Simulation summary

Compound & Symmetry & Functional & ε″ (interband, 3 eV) & ε″ (interband, 5 eV) \\
\hline
CuZr$_2$Y & Immm & r2SCAN & 11 & 8.0 \\